[LDA on r2SCAN+rVV10 geometries] freestanding (110)-oriented tetragonal HfO₂ (P42/nmc) thin film with a thickness of 2 cation layers, indexing cell: 3.6 × 3.6 × 5.2 Å, in-plane lattice: relaxed, reference area: as cut, surfaces: bare, symmetry: fixed (remark: not checked against measurements; the film left that phase as it relaxed, and what it became depends on the search): surface excess energy per unit area relative to the parent crystal, averaged over both sides = 2.286 J m⁻², ΔE vs. bulk monoclinic (P21/c) = 1969.4 meV per cation, absolute vacuum-level difference between the two surfaces = 0.00 eV